HSE run on AgPa₃N₄S₂ in R3m finished: calculated smallest valence-to-conduction band separation at the same k-point = 2.68 eV, calculated band gap including spin-orbit coupling = 2.36 eV, ρ_calc = 9.01 g/cc, decomposition energy ΔEd (compound minus competing phases) = -8 meV/atom